InGaZnO4 (amorphous, quench rate = 270 K/ps), O atom (bonded to 3 Ga and 1 Zn; to 3 Ga without the defect; 3.77 Å from the defect) at an O vacancy (charge +2; the missing O was bonded to 1 In, 2 Ga and 1 Zn; nearest metals Ga at 2.1 Å, In at 2.2 Å, Ga at 2.3 Å, Zn at 2.4 Å and Ga at 3.6 Å) by LAK on r2SCAN geometries (remark: such values missed their lab check; a learned potential made the glass) → nuclear quadrupole coupling constant C_Q of ¹⁷O -3.95 MHz